At the r2SCAN level, YInSn (space group Cmcm) shows a mean atoms-in-molecules (AIM) basin volume for Y of 17.4 Å³, a mean atoms-in-molecules (AIM) basin volume for In of 28.1 Å³ and a mean atoms-in-molecules (AIM) basin volume for Sn of 32.7 Å³.